Simulation summary

At the TASK level, a C dangling bond (backed by three Si, a C adatom over a second-layer C) with added NH2 near the interface of SiO2 on the polar faces of 4H-SiC (0.4 Å into the amorphous SiO2 from interface 1, the Si face (0001) of 4H-SiC against SiO2) (remark: one site in one model; shallow levels aren't counted; a lower structure may be missing; the passivant also bonds to other atoms; the defect moves or rebonds away from this site; its depth differs with its charge) shows an equilibrium charge state for EF = E_VBM of 4H-SiC of 2 e and a stable charge state for EF at the 4H-SiC conduction band minimum of 0.00 e.